Simulation summary

strontium ruthenium cobalt oxide SrRuCoO<sub>6</sub> [P312, no. 149], neutral Ru interstitial (Ru<sub>i</sub>), 27-atom supercell, referenced to the pure elements / TM (remark: doubtful: it includes the strain energy of another functional's geometry) / formation energy -1.30 eV
GeSi<sub>13</sub> [R3, no. 146], neutral Cu interstitial (Cu<sub>i</sub>), Si-rich case, periodic cell with 28 atoms / PET-OMAD-S (machine-learned potential) / formation energy 1.53 eV
ordered NiSe<sub>0.5</sub>S<sub>1.5</sub>, neutral vacant Se site (VSe) in a sheet, 36-atom supercell, referenced to the pure elements / MACE-MPA-0 (machine-learned potential) / formation energy 0.42 eV
Al<sub>7</sub>P<sub>3</sub>As<sub>3</sub>Sb [Imm2, no. 44], neutral vacant As site (VAs) (site 3 of 3), 28-atom supercell, referenced to the pure elements / r²SCAN / formation energy 4.39 eV